First-principles data

Q: What does r2SCAN give for cubic LaCoO3 in Pm-3m (remark: doubtful)?
A: The maximum spin magnetic moment on a single atom is 1.548 μ_B.

Task: estimate the PBE+D3(BJ) result for MnC2O6 in P21/c (+1.2% biaxial strain in the (001) plane).
Answer: maximum spin magnetic moment on a single atom 2.895 μ_B, E(ε) − E(0) -0.092 meV atom⁻¹ and average of the two in-plane principal stresses (tension taken as positive) 0.166 GPa

Task: estimate the PBEsol result for LiSbCr4O8 in Imm2 (remark: doubtful: differences from other cells or methods may come from unequal k-meshes, smearings or other settings).
Answer: maximum spin magnetic moment on a single atom 2.290 μ_B

Q: What does r2SCAN+rVV10 give for CuH4NiO4 in P-1?
A: The maximum spin magnetic moment on a single atom is 1.688 μ_B.